Within TM, the (001) face of CaPtH₄ (space group #71) (10.2 Å thin film) (remark: doubtful: it includes the strain energy of another functional's geometry) is found to have a surface energy per unit area of 0.31 J/m². A neutral V<sub>Sr</sub> center in SrAg<sub>2</sub>S<sub>2</sub> (strontium silver sulfide) (space group I4<sub>1</sub>/amd) (30-atom cell, μ<sub>i</sub> = μ<sub>i</sub>(pure element)) was studied in PBEsol, where its E<sub>form</sub> equals 6.34 eV.